Simulation summary

We ran MS-PBEl on the (100) facet of GaCuPt2Sr in I-4m2, no. 119 (d_slab = 8.3 Å) and found that its work function is 3.50 eV.
We ran hybrid DFT (HSE06) on the (11-20) facet of Au6PdBa2Si in R-3m, no. 166 (d_slab = 9.9 Å) and found that its work function is 3.92 eV.